DFT results

With DFT (r2SCAN), we obtain for SnCoF6 [I4/m, tetragonal] (spin-paired calculation) a density of states N(E) averaged over approximately EF ± 0.4 eV of 0.284 states/eV per atom and a relative energy (reference: run with ferromagnetic initial moments) of 1279 meV per Co atom.
Calculations on Bi2FeO6 [Pnnm, orthorhombic] (under 10 GPa) with LDA+U yield a density of states N(E) averaged over approximately EF ± 0.4 eV of 0.333 states/eV per atom, a spin polarisation near the Fermi level of 21.02 % and a maximum local spin moment of 3.314 μ_B.